We ran binary-encounter-Bethe (BEB) theory on Hartree-Fock orbitals with an ωB97M-V threshold on gaseous AlCl2 (name: aluminium dichloride) (remark: not checked against measurements) and found that its total cross section for ionization by electron impact at 10 eV is 0.189 Å², its total cross section for ionization by electron impact at 12 eV is 0.471 Å², its total cross section for ionization by electron impact at 15 eV is 1.55 Å², its total cross section for ionization by electron impact at 20 eV is 3.98 Å², its total cross section for ionization by electron impact at 30 eV is 6.89 Å² and its total cross section for ionization by electron impact at 50 eV is 8.95 Å².

When gaseous CoI(CO) (name: carbonyliodocobalt) is calculated with binary-encounter-Bethe (BEB) theory on Hartree-Fock orbitals with an ωB97M-V threshold (remark: not checked against measurements; its ionization threshold is unsure; Hartree-Fock's electronic state may differ from DFT's), the total cross section for ionization by electron impact at 10 eV is 0.102 Å², the total cross section for ionization by electron impact at 12 eV is 0.993 Å², the total cross section for ionization by electron impact at 15 eV is 2.59 Å², the total cross section for ionization by electron impact at 20 eV is 4.80 Å², the total cross section for ionization by electron impact at 30 eV is 7.78 Å² and the total cross section for ionization by electron impact at 50 eV is 9.96 Å².

When gaseous Ir(CO)2 (name: dicarbonyliridium) is calculated with binary-encounter-Bethe (BEB) theory on Hartree-Fock orbitals with an ωB97M-V threshold (remark: not checked against measurements; Hartree-Fock's electronic state may differ from DFT's), the total cross section for ionization by electron impact at 10 eV is 0.221 Å², the total cross section for ionization by electron impact at 12 eV is 0.908 Å², the total cross section for ionization by electron impact at 15 eV is 2.17 Å², the total cross section for ionization by electron impact at 20 eV is 4.08 Å², the total cross section for ionization by electron impact at 30 eV is 7.37 Å² and the total cross section for ionization by electron impact at 50 eV is 10.2 Å².

When gaseous AlMe2(GeH3) (name: (germyl)dimethylaluminium) is calculated with binary-encounter-Bethe (BEB) theory on Hartree-Fock orbitals with an ωB97M-V threshold (remark: not checked against measurements), the total cross section for ionization by electron impact at 10 eV is 0.204 Å², the total cross section for ionization by electron impact at 12 eV is 0.800 Å², the total cross section for ionization by electron impact at 15 eV is 2.55 Å², the total cross section for ionization by electron impact at 20 eV is 6.17 Å², the total cross section for ionization by electron impact at 30 eV is 10.7 Å² and the total cross section for ionization by electron impact at 50 eV is 13.7 Å².

We ran binary-encounter-Bethe (BEB) theory on Hartree-Fock orbitals with an ωB97M-V threshold on gaseous Ru(C2H4)(CO)4 (name: tetracarbonyl(ethylene)ruthenium) (remark: not checked against measurements; Hartree-Fock's electronic state may differ from DFT's) and found that its total cross section for ionization by electron impact at 10 eV is 0.338 Å², its total cross section for ionization by electron impact at 12 eV is 0.970 Å², its total cross section for ionization by electron impact at 15 eV is 2.38 Å², its total cross section for ionization by electron impact at 20 eV is 5.37 Å², its total cross section for ionization by electron impact at 30 eV is 11.6 Å² and its total cross section for ionization by electron impact at 50 eV is 17.5 Å².

We ran binary-encounter-Bethe (BEB) theory on Hartree-Fock orbitals with an ωB97M-V threshold on gaseous GeEt4 (name: tetraethylgermane) (remark: not checked against measurements) and found that its total cross section for ionization by electron impact at 10 eV is 0.346 Å², its total cross section for ionization by electron impact at 12 eV is 1.37 Å², its total cross section for ionization by electron impact at 15 eV is 3.58 Å², its total cross section for ionization by electron impact at 20 eV is 9.49 Å², its total cross section for ionization by electron impact at 30 eV is 18.1 Å² and its total cross section for ionization by electron impact at 50 eV is 25.0 Å².

When gaseous Al(CF3)Cl (name: chloro(trifluoromethyl)aluminium) is calculated with binary-encounter-Bethe (BEB) theory on Hartree-Fock orbitals with an ωB97M-V threshold (remark: not checked against measurements), the total cross section for ionization by electron impact at 10 eV is 0.148 Å², the total cross section for ionization by electron impact at 12 eV is 0.388 Å², the total cross section for ionization by electron impact at 15 eV is 1.05 Å², the total cross section for ionization by electron impact at 20 eV is 2.71 Å², the total cross section for ionization by electron impact at 30 eV is 5.69 Å² and the total cross section for ionization by electron impact at 50 eV is 8.58 Å².

We ran binary-encounter-Bethe (BEB) theory on Hartree-Fock orbitals with an ωB97M-V threshold on gaseous BeI (name: beryllium monoiodide) (remark: not checked against measurements) and found that its total cross section for ionization by electron impact at 10 eV is 0.310 Å², its total cross section for ionization by electron impact at 12 eV is 1.20 Å², its total cross section for ionization by electron impact at 15 eV is 2.84 Å², its total cross section for ionization by electron impact at 20 eV is 4.88 Å², its total cross section for ionization by electron impact at 30 eV is 6.88 Å² and its total cross section for ionization by electron impact at 50 eV is 7.77 Å².

We ran binary-encounter-Bethe (BEB) theory on Hartree-Fock orbitals with an ωB97M-V threshold on gaseous MoI3 (name: molybdenum triiodide) (remark: not checked against measurements; its ionization threshold is unsure; Hartree-Fock's electronic state may differ from DFT's) and found that its total cross section for ionization by electron impact at 10 eV is 0.584 Å², its total cross section for ionization by electron impact at 12 eV is 2.17 Å², its total cross section for ionization by electron impact at 15 eV is 6.05 Å², its total cross section for ionization by electron impact at 20 eV is 11.2 Å², its total cross section for ionization by electron impact at 30 eV is 16.7 Å² and its total cross section for ionization by electron impact at 50 eV is 19.8 Å².

We ran binary-encounter-Bethe (BEB) theory on Hartree-Fock orbitals with an ωB97M-V threshold on gaseous Zr(CF3)(OMe)3 (name: trimethoxo(trifluoromethyl)zirconium) (remark: not checked against measurements; Hartree-Fock's electronic state may differ from DFT's) and found that its total cross section for ionization by electron impact at 10 eV is 0.00280 Å², its total cross section for ionization by electron impact at 12 eV is 0.180 Å², its total cross section for ionization by electron impact at 15 eV is 1.28 Å², its total cross section for ionization by electron impact at 20 eV is 4.31 Å², its total cross section for ionization by electron impact at 30 eV is 10.6 Å² and its total cross section for ionization by electron impact at 50 eV is 17.1 Å².

We ran binary-encounter-Bethe (BEB) theory on Hartree-Fock orbitals with an ωB97M-V threshold on gaseous RuBr2(CO)3 (name: dibromotricarbonylruthenium) (remark: not checked against measurements; Hartree-Fock's electronic state may differ from DFT's) and found that its total cross section for ionization by electron impact at 10 eV is 0.148 Å², its total cross section for ionization by electron impact at 12 eV is 1.28 Å², its total cross section for ionization by electron impact at 15 eV is 3.71 Å², its total cross section for ionization by electron impact at 20 eV is 7.35 Å², its total cross section for ionization by electron impact at 30 eV is 13.2 Å² and its total cross section for ionization by electron impact at 50 eV is 18.2 Å².

We ran binary-encounter-Bethe (BEB) theory on Hartree-Fock orbitals with an ωB97M-V threshold on gaseous RhO2 (name: rhodium dioxide) (remark: not checked against measurements; its ionization threshold is unsure; Hartree-Fock's electronic state may differ from DFT's) and found that its total cross section for ionization by electron impact at 10 eV is 0.00140 Å², its total cross section for ionization by electron impact at 12 eV is 0.103 Å², its total cross section for ionization by electron impact at 15 eV is 0.540 Å², its total cross section for ionization by electron impact at 20 eV is 1.78 Å², its total cross section for ionization by electron impact at 30 eV is 3.88 Å² and its total cross section for ionization by electron impact at 50 eV is 5.90 Å².

We ran binary-encounter-Bethe (BEB) theory on Hartree-Fock orbitals with an ωB97M-V threshold on gaseous Si(NH2)(NMe2) (name: amido(dimethylamido)silicon) (remark: not checked against measurements) and found that its total cross section for ionization by electron impact at 10 eV is 0.435 Å², its total cross section for ionization by electron impact at 12 eV is 1.24 Å², its total cross section for ionization by electron impact at 15 eV is 2.61 Å², its total cross section for ionization by electron impact at 20 eV is 5.38 Å², its total cross section for ionization by electron impact at 30 eV is 9.53 Å² and its total cross section for ionization by electron impact at 50 eV is 12.9 Å².

When gaseous BBr3(py) (name: tribromo(pyridine)boron) is calculated with binary-encounter-Bethe (BEB) theory on Hartree-Fock orbitals with an ωB97M-V threshold (remark: not checked against measurements), the total cross section for ionization by electron impact at 10 eV is 0.175 Å², the total cross section for ionization by electron impact at 12 eV is 1.73 Å², the total cross section for ionization by electron impact at 15 eV is 5.24 Å², the total cross section for ionization by electron impact at 20 eV is 10.8 Å², the total cross section for ionization by electron impact at 30 eV is 18.3 Å² and the total cross section for ionization by electron impact at 50 eV is 24.2 Å².

We ran binary-encounter-Bethe (BEB) theory on Hartree-Fock orbitals with an ωB97M-V threshold on gaseous Rh(SiH3)(CO)4 (name: tetracarbonyl(silyl)rhodium) (remark: not checked against measurements; Hartree-Fock's electronic state may differ from DFT's) and found that its total cross section for ionization by electron impact at 10 eV is 0.260 Å², its total cross section for ionization by electron impact at 12 eV is 0.896 Å², its total cross section for ionization by electron impact at 15 eV is 2.33 Å², its total cross section for ionization by electron impact at 20 eV is 5.19 Å², its total cross section for ionization by electron impact at 30 eV is 11.2 Å² and its total cross section for ionization by electron impact at 50 eV is 16.7 Å².

When gaseous InH (name: indium monohydride) is calculated with binary-encounter-Bethe (BEB) theory on Hartree-Fock orbitals with an ωB97M-V threshold (remark: not checked against measurements), the total cross section for ionization by electron impact at 10 eV is 0.666 Å², the total cross section for ionization by electron impact at 12 eV is 1.28 Å², the total cross section for ionization by electron impact at 15 eV is 2.20 Å², the total cross section for ionization by electron impact at 20 eV is 3.35 Å², the total cross section for ionization by electron impact at 30 eV is 4.46 Å² and the total cross section for ionization by electron impact at 50 eV is 5.22 Å².